Calculated properties

* Na2MnSnSe4 (I-4), neutral Na vacancy (site 1 of 2), 32-atom cell, from the pure elements: r²SCAN+rVV10 (remark: doubtful: it includes the strain energy of another functional's geometry) E_form 2.9 eV
* CsVN2 (Fd-3m), neutral Cs(i) defect, relative to the pure elements, supercell of 32 atoms: hybrid DFT (HSE06) (remark: doubtful: it includes the strain energy of another functional's geometry) E_form 6.2 eV
* In5GaP6 (C222), neutral P(i) defect, relative to the pure elements, supercell of 24 atoms: DFT (LDA) (remark: doubtful: it includes the strain energy of another functional's geometry) E_form 2.9 eV
* hexagonal MnFeP, neutral P(Fe) defect, relative to the pure elements, supercell of 27 atoms: rMS-RPBEl (remark: doubtful: it includes the strain energy of another functional's geometry) E_form 3.7 eV
* CaPd4Ga2Al (R-3m), neutral Pd vacancy (14-fold site), 32-atom cell, from the pure elements: DFT-PBEsol E_form 1.8 eV
* CaRhGa3 (I4mm), neutral Ga-on-Rh antisite, 25-atom cell, from the pure elements: MACE-MPA-0 (machine-learned potential) E_form 0.8 eV
* TaVB3 (Cmcm), neutral B(V) defect, relative to the pure elements, supercell of 50 atoms: hybrid DFT (HSE06) (remark: doubtful: it includes the strain energy of another functional's geometry) E_form 5.2 eV
* GaB4P5 (Imm2), neutral B vacancy (site 2 of 2), 30-atom cell, from the pure elements: DFT-PBEsol E_form 3.5 eV
* Pb7S5Se2 (I4/mmm), neutral V(Se) defect, relative to the pure elements, supercell of 28 atoms: DFT-PBEsol E_form 2.0 eV
* La3MnGaS7 (P63), neutral H interstitial, 24-atom cell, from the pure elements: DFT-PBEsol (remark: not the ground state) E_form 1.1 eV
* Nb8Ge (Fmmm), neutral V(Nb) defect (next to 2 Ge and 12 Nb), germanium-rich, 36 atoms/cell: SevenNet-0 (machine-learned potential) E_form 2.0 eV
* Cd7S4Se3 (R3m), neutral V(Se) defect (site 3 of 3), relative to the pure elements, supercell of 42 atoms: hybrid DFT (HSE06) (remark: doubtful: it includes the strain energy of another functional's geometry) E_form 2.7 eV
* LaCr2Si2C (P4/mmm), neutral V(La) defect, relative to the pure elements, supercell of 24 atoms: hybrid DFT (HSE06) (remark: doubtful: it includes the strain energy of another functional's geometry) E_form 0.4 eV
* ordered Mg0.5Hg0.5Se (P2_1/m), neutral H(i) defect, relative to the pure elements, supercell of 32 atoms: PET-OMAD-S (machine-learned potential) E_form 0.7 eV
* Ta4SnC2As (P-6m2), neutral C vacancy, 32-atom cell, from the pure elements: SevenNet-l3i5 (machine-learned potential) E_form 1.6 eV
* Cs2SrMgBi2 (P-4m2), neutral Cu interstitial, 24-atom cell, from the pure elements: MACE-MPA-0+D3(BJ) (machine-learned potential) (remark: doubtful) E_form 1.1 eV
* Sc4InN3 (P6_3/mmc), neutral Sc(In) defect, relative to the pure elements, supercell of 48 atoms: r²SCAN+SOC (remark: doubtful: it includes the strain energy of another functional's geometry) E_form 1.7 eV
* MnCo7 (P4/mmm), neutral V(Co) defect (site 4 of 4), cobalt-rich, 32 atoms/cell: DFT (r2SCAN) (remark: doubtful) E_form 1.6 eV
* Ga6AlAs6Sb (R3m), neutral As(Ga) defect (site 3 of 6), relative to the pure elements, supercell of 42 atoms: hybrid DFT (HSE06) (remark: doubtful: it includes the strain energy of another functional's geometry) E_form 2.5 eV
* CsCu3S2 (P-3m1), neutral V(S) defect, relative to the pure elements, supercell of 36 atoms: r²SCAN+rVV10 E_form 3.4 eV
* Mg7Ga4 (P-6m2), neutral Mg(i) defect, magnesium-rich, 33 atoms/cell: hybrid DFT (HSE06) (remark: doubtful: it includes the strain energy of another functional's geometry) E_form 0.8 eV
* ZrPd3 (I4/mmm), neutral V(Pd) defect (site 2 of 2), zirconium-rich, 32 atoms/cell: MS0 (remark: doubtful: it includes the strain energy of another functional's geometry) E_form 1.2 eV
* Cd3Ga2GeO8 (Cm), neutral V(Cd) defect (site 2 of 3), relative to the pure elements, supercell of 28 atoms: hybrid DFT (HSE06) (remark: doubtful: it includes the strain energy of another functional's geometry) E_form 4.5 eV
* Ba2Au3Sn4Ge (P-4m2), neutral V(Ba) defect, relative to the pure elements, supercell of 30 atoms: hybrid DFT (HSE06) (remark: doubtful: it includes the strain energy of another functional's geometry) E_form 3.6 eV
* Co4PtAl5 (P4/mmm), neutral Co vacancy (site 2 of 2), 40-atom cell, from the pure elements: BLYP (remark: doubtful: it includes the strain energy of another functional's geometry) E_form 0.7 eV
* UFe3B2 (P6/mmm), neutral V(U) defect, relative to the pure elements, supercell of 36 atoms: DFT (r2SCAN) (remark: doubtful: it includes the strain energy of another functional's geometry) E_form 3.3 eV
* Ba2Au3Ga4Ge (P-4m2), neutral Ge(Au) defect (4-fold site), relative to the pure elements, supercell of 30 atoms: DFT (r2SCAN) E_form 0.3 eV
* Sc2FeS4 (I4_1/amd), neutral Li(i) defect, relative to the pure elements, supercell of 28 atoms: optB88-vdW (remark: doubtful: it includes the strain energy of another functional's geometry) E_form -1.9 eV
* FeCoSb4 (P2/m), neutral Fe(Sb) defect (next to 2 Co and 1 Fe), relative to the pure elements, supercell of 24 atoms: MS0 (remark: doubtful: it includes the strain energy of another functional's geometry) E_form 2.6 eV
* cubic caesium cadmium chloride, neutral V(Cl) defect, relative to the pure elements, supercell of 35 atoms: hybrid DFT (HSE06) (remark: doubtful: it includes the strain energy of another functional's geometry) E_form 3.0 eV
* BaLaAgS3 (P2_1/m), neutral V(La) defect, relative to the pure elements, supercell of 24 atoms: PBEsol+D3(BJ) (remark: doubtful: it includes the strain energy of another functional's geometry) E_form 8.8 eV
* B2 YIn (Pm-3m), neutral In vacancy, 32-atom cell, Y-rich: DFT-PBEsol E_form 0.4 eV